free-standing (100) slab of polar orthorhombic (Pca21) Hf₀.₅Zr₀.₅O₂ with 6 cation layers, polar c axis, alternating Hf and Zr planes, 2 O adsorbed as peroxide on each surface per 26 Å² cell; r2SCAN+rVV10 (remark: not checked against measurements); mean bond length of O bound to 3 cations (at the polarization's negative face): 2.08 Å; mean Bader charge of O bound to 3 cations (at the polarization's negative face): -1.30 e; mean bond length of O bound to 4 cations (at the polarization's negative face): 2.22 Å; mean Bader charge of O bound to 4 cations (at the polarization's negative face): -1.36 e; mean bond length of peroxide O bound to 1 cation (at the polarization's negative face): 2.02 Å; mean Bader charge of peroxide O bound to 1 cation (at the polarization's negative face): -0.48 e
a free-standing (011) film of 8 cation layers cut from polar orthorhombic (Pca21) ZrO2, polar axis c, with 4 H2O taken up on each face per 38 Å² cell; r2SCAN+rVV10 (remark: not checked against measurements); mean bond length of O bound to 3 cations (at the polarization's positive face): 2.09 Å; mean Bader charge of O bound to 3 cations (at the polarization's positive face): -1.31 e; mean bond length of OH bound to 1 cation (at the polarization's positive face): 2.12 Å; mean Bader charge of OH bound to 1 cation (at the polarization's positive face): -0.70 e; mean bond length of OH bound to 2 cations (at the polarization's positive face): 2.19 Å; mean Bader charge of OH bound to 2 cations (at the polarization's positive face): -0.72 e
freestanding polar orthorhombic (Pmn2_1) HfO₂ (011) slab with 5 cation layers, indexed on a 3.4 × 5.1 × 3.8 Å cell, with 1 × (OH⁻ added on the positive face and H⁺ added on the negative face) per 43 Å² cell, faces named by its polarization as cut; r2SCAN+rVV10 (remark: not checked against measurements; the film left that phase as it relaxed, and what it became depends on the search); mean bond length of O bound to 3 cations (at the polarization's negative face): 2.15 Å; mean Bader charge of O bound to 3 cations (at the polarization's negative face): -1.31 e; mean bond length of O bound to 4 cations (at the polarization's negative face): 2.19 Å; mean Bader charge of O bound to 4 cations (at the polarization's negative face): -1.34 e; mean bond length of OH bound to 2 cations (at the polarization's negative face): 2.15 Å; mean Bader charge of OH bound to 2 cations (at the polarization's negative face): -0.68 e